Simulation summary

According to DFT-PBEsol, Sn substituting for Ga in Mg2AgGaTe4 (I-42m) (1 in 4) has a calculated largest eigenvalue gap in the neighborhood of the Fermi level of 0.580 eV and a calculated E_LUMO − E_HOMO of 0.000 eV.
According to DFT-HSE06, a neutral H interstitial defect in Y3Pd2 (R-3, rhombohedral) (30-atom cell) has an electronic density of states near the Fermi level (within about 0.4 eV) of 0.766 states/eV per atom.
At the DFT-HSE06 level, the neutral La self-interstitial in LaRh2P2 (P3221, trigonal) (30-atom cell, from the pure elements) (remark: doubtful: it includes the strain energy of another functional's geometry) shows a formation enthalpy of 2.67 eV.
At the DFT-PBEsol level, NiSbO2(110) surface (C2221, orthorhombic) (8.8 Å film) shows a magnetic moment per atom of 0.25 μ_B/atom.
According to r2SCAN+SOC, BaIr8P4(110) surface (I4/m, tetragonal) (14.6 Å film) (remark: doubtful: it includes the strain energy of another functional's geometry) has a surface formation energy of 1.87 J m-2.
According to DFT-HSE06, Rh3Sn4(100) surface (C2/m, monoclinic) (6.3 Å film) has a calculated VBM–CBM gap of 0.00 eV.
At the DFT-r2SCAN level, S incorporated on the As sublattice in Cs3Li3As2 (R-3m, rhombohedral) (1 in 8) (remark: doubtful: it includes the strain energy of another functional's geometry) shows a ΔE_sub of -0.77 eV.
According to DFT-PBEsol, Ta incorporated on the Sc sublattice (8-fold site) in Sc5Si3 (P63/mcm, hexagonal) (1 in 30) has an electronic density of states near the Fermi level (within about 0.4 eV) of 0.715 states/eV per atom.
At the r2SCAN+rVV10 level, a neutral H interstitial defect in Ti2WMoS8 (Imm2, orthorhombic) (24-atom cell) (remark: doubtful: the average over energy may be far from the value at the Fermi level itself, and can even change the other way) shows an electronic density of states near the Fermi level (within about 0.4 eV) of 0.262 states/eV per atom.
At the DFT-r2SCAN level, Nb8N (P42/mnm, tetragonal) shows a lattice parameter along the a axis of 9.603 Å and a c-axis lattice parameter of 3.263 Å.
At the DFT-r2SCAN level, a neutral missing Ga atom (next to 7 Ga, 6 Ni and 1 Sc) in ScNi5Ga7 (C2, monoclinic) (26-atom cell, from the pure elements) shows a formation enthalpy of 1.10 eV.
According to DFT-r2SCAN, Si incorporated on the Te sublattice in stannite-type Cu2CdGeTe4 (1 in 16) has a lattice parameter along the a axis of 6.139 Å, a c-axis lattice parameter of 11.95 Å, an average of the 4 shortest interatomic distances from the doping site of 2.411 Å and a relative variation of the volume per atom of -1.933 %.
At the DFT-HSE06 level, Si2GeN4(010) surface (P21/m, monoclinic) (4.4 Å film) shows a calculated minimum direct band gap of 1.877 eV.
According to MS0, Tl substituting for In in Ag2InBSe4 (I-4) (1 in 4) (remark: doubtful: it includes the strain energy of another functional's geometry) has a ΔE_sub of 0.92 eV.
At the MACE-MPA-0 (machine-learned potential) level, a neutral Mg vacancy (next to 10 Mg and 2 Mn) in Mg14MnGa (P-6m2) (48-atom cell, from the pure elements) shows a formation enthalpy of 0.91 eV.
At the DFT-HSE06 level, MgCdSSe (P4/mmm, tetragonal) shows a calculated VBM–CBM gap of 0.54 eV.
At the DFT-PBEsol level, Pb incorporated on the Mg sublattice in BaCa2Mg2Sn2 (R-3m, rhombohedral) (1 in 8) shows a ΔE_sub of 0.25 eV.
According to DFT-r2SCAN, NbW2AlN4(11-20) surface (P3m1, trigonal) (6.0 Å film) has an electron affinity (EA) of 3.54 eV.
According to HISS+SOC, the (010) surface of cotunnite HfO2 (Pnma) (9.9 Å film) has a calculated minimum direct band gap of 6.346 eV. When bulk HfO2 (phase not stated) is measured, the smallest direct gap is 5.9 eV.
According to MS-B86bl, Na5H4F(110) surface (C2/m, monoclinic) (9.5 Å film) has an electron affinity (EA) of 1.07 eV.
At the mBEEF level, Ta3Nb2CrC6 (P3m1) shows an electronic density of states near the Fermi level (within about 0.4 eV) of 0.306 states/eV per atom, a spin polarisation in the vicinity of the Fermi level of -4.43 % and a maximum spin magnetic moment on a single atom of 2.531 Bohr magnetons.
At the LDA+U level, Np2SO (P4/mmm, tetragonal) shows a V/N of 18.5 Å³ per atom.
At the revTPSS level, IrInO4 (P21/c, monoclinic) shows an electronic density of states near the Fermi level (within about 0.4 eV) of 0.536 states/eV per atom.
At the PBEsol+DMFT level, Ir incorporated on the Pt sublattice in PtMn (P4/mmm, tetragonal) (1 in 16) shows a long-time d-shell moment in the paramagnet (maximum over sites) of 3.745 Bohr magnetons and a highest instantaneous on-site magnetic moment of the d electrons of 3.878 Bohr magnetons.